First-principles data

Q: What does r²SCAN+SOC give for Ba2HfTiS6 (R-3m)?
A: The hole-band spin splitting is 0.00 meV, the linear-in-k valence-band spin-splitting parameter is 0.00 eV Å, the conduction band spin-splitting energy is 0.00 meV and the CB spin-splitting coefficient α is 0.00 eV Å.

Task: estimate the r²SCAN+SOC result for Cs4SrCl6 (#167).
Answer: hole-band spin splitting 0.00 meV, linear-in-k valence-band spin-splitting parameter 0.00 eV Å, conduction band spin-splitting energy 0.00 meV and CB spin-splitting coefficient α 0.00 eV Å

Task: estimate the r²SCAN+SOC result for InGeF5 (Immm).
Answer: hole-band spin splitting 0.00 meV, linear-in-k valence-band spin-splitting parameter 0.00 eV Å, conduction band spin-splitting energy 0.00 meV and CB spin-splitting coefficient α 0.00 eV Å

Q: What does r²SCAN+SOC give for ordered AgTe0.5S0.5 (#8)?
A: The hole-band spin splitting is 280 meV, the conduction band spin-splitting energy is 26 meV and the CB spin-splitting coefficient α is 1.1 eV Å.

Task: estimate the r²SCAN+SOC result for LiBaLuS3 (#63).
Answer: hole-band spin splitting 0.00 meV, linear-in-k valence-band spin-splitting parameter 0.00 eV Å, conduction band spin-splitting energy 0.00 meV and CB spin-splitting coefficient α 0.00 eV Å

Task: estimate the r²SCAN+SOC result for Y2Se2S (Immm).
Answer: hole-band spin splitting 0.00 meV, linear-in-k valence-band spin-splitting parameter 0.00 eV Å, conduction band spin-splitting energy 0.00 meV and CB spin-splitting coefficient α 0.00 eV Å

Task: estimate the r²SCAN+SOC result for C13H18O2 (#2).
Answer: hole-band spin splitting 0.00 meV, linear-in-k valence-band spin-splitting parameter 0.00 eV Å, conduction band spin-splitting energy 0.00 meV and CB spin-splitting coefficient α 0.00 eV Å

Task: estimate the r²SCAN+SOC result for C8H8N4O2S (#9).
Answer: hole-band spin splitting 0.00 meV and conduction band spin-splitting energy 0.00 meV

Task: estimate the r²SCAN+SOC result for SrCaMgCl6 (#163).
Answer: hole-band spin splitting 0.00 meV, linear-in-k valence-band spin-splitting parameter 0.00 eV Å, conduction band spin-splitting energy 0.00 meV and CB spin-splitting coefficient α 0.00 eV Å

Task: estimate the r²SCAN+SOC result for AgScS2 (#12).
Answer: hole-band spin splitting 0.00 meV, linear-in-k valence-band spin-splitting parameter 0.00 eV Å, conduction band spin-splitting energy 0.00 meV and CB spin-splitting coefficient α 0.00 eV Å

Task: estimate the r²SCAN+SOC result for Ga2GeTe4 (#82).
Answer: hole-band spin splitting 88 meV and conduction band spin-splitting energy 0.00 meV

Task: estimate the r²SCAN+SOC result for Al2Po3 (Imm2).
Answer: hole-band spin splitting 60 meV, conduction band spin-splitting energy 130 meV and CB spin-splitting coefficient α 2.6 eV Å

Q: What does r²SCAN+SOC give for RbInF4·2H2O (#15)?
A: The hole-band spin splitting is 0.00 meV, the linear-in-k valence-band spin-splitting parameter is 0.00 eV Å, the conduction band spin-splitting energy is 0.00 meV and the CB spin-splitting coefficient α is 0.00 eV Å.

Task: estimate the r²SCAN+SOC result for C4H7O3N (Pc).
Answer: hole-band spin splitting 1 meV and conduction band spin-splitting energy 0.00 meV

Q: What does r²SCAN+SOC give for C3H3Cu3I3N3 (#62)?
A: The hole-band spin splitting is 0.00 meV, the linear-in-k valence-band spin-splitting parameter is 0.00 eV Å, the conduction band spin-splitting energy is 0.00 meV and the CB spin-splitting coefficient α is 0.00 eV Å.

Task: estimate the r²SCAN+SOC result for C9H7BrCuN3O2 (#2).
Answer: hole-band spin splitting 0.00 meV, linear-in-k valence-band spin-splitting parameter 0.00 eV Å, conduction band spin-splitting energy 0.00 meV and CB spin-splitting coefficient α 0.00 eV Å